Calculated properties

Compound & Space group & Case & Method & Remark & Result \\
\hline
monoclinic hafnium(IV) oxide & - & pair made of tin substituting for hafnium and scandium substituting for hafnium, charge -1, atom: Sc with 7 O at 2.06 to 2.33 Å, part of the defect & HSE06 ΔSCF on r2SCAN geometries & such values missed their lab check, which had only other elements & Sc 2p BE shift referenced to the scandium-on-hafnium defect with charge -1 0.04 eV \\
cubic Sc2O3 & Ia-3 & vacancy of O next to interstitial H, charge +1, atom: Sc with 5 O at 2.04 to 2.14 Å and 1 H at 2.17 Å, 2.2 Å from the defect & PBEsol ΔSCF on r2SCAN geometries & such values missed their lab check, which had only other elements; the H fills the vacancy & Sc 2p XPS chemical shift vs. the equivalent site in the defect-free crystal 0.23 eV; Sc 2p core-level binding energy shift relative to the average over Sc sites in the perfect crystal 0.21 eV \\